DFT results

ZnSe, Sn<sub>Zn</sub>, total magnetic moment 1 μB for q = +1 and 0 μB for q = 0 by r²SCAN (remark: such barriers missed their lab check, and real ones can be far lower) => ΔE<sub>b</sub> for electron capture, q = +1 (classical, from potential energy curves along the configuration coordinate) 0.10 eV, Marcus-theory energy barrier to electron capture, initial charge +1 0.09 eV, classical hole trapping barrier from configuration-coordinate potential energy curves, defect charge 0 before capture 0.50 eV, Marcus-theory energy barrier to hole capture, initial charge 0 0.38 eV
O_i near the a-Al<sub>2</sub>O<sub>3</sub>/a-InGa<sub>3</sub>Zn<sub>2</sub>O<sub>8</sub> interface, within amorphous InGa<sub>3</sub>Zn<sub>2</sub>O<sub>8</sub>, 0.2 Å off interface 1, attached to 1 O in charge state q = +2, to 2 Ga and 2 Zn in charge state q = -2 by HISS (remark: one site in one model; includes a wider rearrangement of the stack; the defect moves or rebonds away from this site; the same calculation in HSE06 missed its lab check) => thermodynamic transition level ε(+1/0) relative to the valence band maximum of amorphous InGa<sub>3</sub>Zn<sub>2</sub>O<sub>8</sub> 2.09 eV